First-principles data

We ran PBEsol with spin–orbit coupling on the Ir-Hf-Al compound Ir$_{2}$HfAl [No. 139] and found that its unscreened plasma frequency is 5.1 eV, its Fermi velocity v$_{F}$ (rms) is 0.85 ×10⁶ m/s, its logarithmic moment ω$_{ln}$ of the Eliashberg function is 11 meV, its Allen–Dynes root-mean-square phonon frequency ω$_{2}$ is 16 meV, its electron-phonon coupling constant λ times mean square phonon energy is 64 meV² and its energy below which phonons contribute 50% of the EPC constant λ is 10 meV.

When MgCdZn$_{2}$O$_{4}$ (magnesium cadmium zinc oxide) [No. 121] is calculated with r2SCAN, the peak center of the strongest Raman line is 487 cm^-1, the area percentage of the strongest Raman peak is 39, the scattering efficiency of the most intense Raman band is 98 ×10⁻⁹ per cm per sr, the Raman scattering efficiency integrated over the whole spectrum is 250 ×10⁻⁹ per cm per sr and the average electronic dielectric constant is 4.20.

When Mg$_{2}$Co$_{3}$O$_{8}$ (magnesium cobalt oxide) [No. 186] (at 300 kelvin) is calculated with r2SCAN+U, the single-grain lattice thermal conductivity κ$_{l}$ (a axis, 100 nm grain) is 15 W/(m·K), the phonon thermal conductivity in the b direction inside one 100 nm grain is 15 W/(m·K) and the c-axis lattice thermal conductivity of a single 100 nm grain is 6.0 W/(m·K).

We ran r2SCAN+U on AgCo(SO$_{4}$)$_{2}$ [No. 12] and found that its atomic volume is 12.2 Å³ per atom.

When ZnAl2SeS3 [P1] (at 300 K) is calculated with r2SCAN, the median mean free path of heat-carrying phonons is 150 nm, the median group velocity of heat-carrying phonons is 3.1 km/s and the median relaxation time τ of the heat carriers is 44 ps.

We ran r2SCAN+rVV10 on BaLaAgS$_{3}$ (barium lanthanum silver sulfide) [No. 62] and found that its maximum phonon frequency is 280 cm^-1, its frequency of the uppermost LO branch as q → 0 is 280 cm^-1, its average phonon frequency ⟨ω⟩ is 154 cm^-1, its Debye temperature from the mean phonon frequency is 295 K, its largest phonon band gap is 18 cm^-1 and its zero-point vibrational energy is 28.6 meV/atom.

When HfZrO$_{4}$ (hafnium zirconium oxide) [No. 2] is calculated with r2SCAN, the hole Fröhlich coupling constant is 3.6 and the Fröhlich α for electrons is 2.9.

We ran r2SCAN on BeCdGe$_{2}$P$_{4}$ [No. 82] and found that its stiffness matrix element C$_{11}$ is 129 GPa, its stiffness matrix element C$_{12}$ is 55.8 GPa, its stiffness matrix element C$_{13}$ is 58.1 GPa, its stiffness matrix element C$_{33}$ is 132 GPa, its stiffness matrix element C$_{44}$ is 65.0 GPa and its stiffness matrix element C$_{66}$ is 63.6 GPa.

We ran HSE06 with spin–orbit coupling on n-type carriers in tetragonal WO$_{3}$ [No. 129] and found that its maximum PF/τ at 300 K is 14 ×10¹⁰ W/(m K² s), its maximum PF/τ at 600 K is 28 ×10¹⁰ W/(m K² s) and its maximum PF/τ at 900 K is 41 ×10¹⁰ W/(m K² s).

When C$_{12}$H$_{6}$Li$_{2}$O$_{4}$ [No. 14] is calculated with r2SCAN+rVV10 (remark: without LO-TO splitting), the highest Γ-point phonon frequency is 3208 cm^-1.

When LiAl(CN$_{2}$)$_{2}$ [No. 60] is calculated with r2SCAN, the formation energy from the elements is -0.65 eV per atom.

When Zn$_{3}$(AsO$_{4}$)$_{2}$ [No. 14] (at 300 kelvin) is calculated with r2SCAN, the κ$_{lat}$ (a axis) is 1.6 W/(m·K), the lattice thermal conductivity along the b axis is 0.92 W/(m·K) and the κ$_{lat}$ (c axis) is 1.2 W/(m·K).